Simulation summary

## (Ba, Ta):Hf₀.₅Zr₀.₅O₂, antipolar orthorhombic Pbca, Ba/(all cations) = 3.12%, Ta/(all cations) = 6.25%, no applied stress, one SQS realization with cell contents Zr₁₅Hf₁₄Ta₂BaO₆₄
r²SCAN+rVV10 results
effective coordination number of Ta: 6.7
d_mean(Ta), bond length: 2.049 angstrom
effective coordination number of Hf: 6.8
d_mean(Hf), bond length: 2.136 angstrom
effective coordination number of Zr: 6.7
d_mean(Zr), bond length: 2.148 angstrom

## perovskite NaTaO3, (001) film at +2% biaxial strain, space group P1
r²SCAN+rVV10 results
remark: not checked against measurements
effective coordination number of Ta: 5.9
max. Ta displacement from ideal site: 0.07 angstrom
max. O displacement from ideal site: 0.44 angstrom